Computed values

LaYOs4 (Pmma), 2 + 2 superlattice by PET-MAD-S 1.6 (machine-learned potential) => formation energy -0.17 eV/atom
OsN2 (Pnnm) by r²SCAN => N(E) within ~0.4 eV of EF 0.324 states/eV per atom, G_Hill 241.7 GPa, polycrystalline Young's modulus (Hill) 599.7 GPa, Hill-averaged Poisson ratio 0.240, longitudinal sound velocity vl (polycrystalline) 7.281 km/s, vt (polycrystal) 4.256 km/s
monoclinic CrMnAsP (Pm), 1/1 superlattice by LDA => N(E) within ~0.4 eV of EF 0.651 states/eV per atom, spin polarisation of the electronic states near the Fermi level -4.64 %, maximum site-projected spin moment 2.252 Bohr magnetons
LaYTa2O8 (P2), 1 + 1 superlattice by BLYP => average electron effective mass 1.70 m₀